Calculated properties

We ran GGA-PBEsol on GaAl3P3Sb (space group Cm, #8) (-1% uniaxial strain along [010]) and found that its E_strain is 0.785 meV per atom and its uniaxial stress σ (positive in tension) is -1.132 GPa.